Computed values

We ran r2SCAN ΔSCF on r2SCAN+rVV10 geometries on a B atom (in BH4; bonded to 4 H, and to Hf of the surface) of reacted B2H6 (split into BH2 (on Hf and O) and BH4 (on Hf)) on clean m-HfO2(001) (surface coverage 0.95 nm⁻²) (remark: not checked against measurements; the surface is metastable, as it has a lower form; other products may be lower) and found that its ΔEB(B 1s) relative to B coordinated by 4 H and one B in B2H6 gas is -2.56 eV, its initial-state B 1s CLS vs. B with 4 H and one B as nearest neighbors in B2H6 vapor is -0.53 eV and its B 1s final-state shift vs. B with 4 H and one B as nearest neighbors in B2H6 vapor is -2.03 eV. When a B atom (in BF2; bonded to 2 F, and to N of the surface) of reacted BF3 (split into BF2 (on Al and N) and F (on Al)) on clean (10-10)-oriented AlN surface (surface coverage 1.08 nm⁻²) is calculated with HSE06 ΔSCF on r2SCAN+rVV10 geometries (remark: not checked against measurements; other products may be lower; less sure, as electrons probably drifted into a level that the hole pulls down), the B 1s CLS relative to B coordinated to 3 F in an isolated BF3 molecule is -3.73 eV.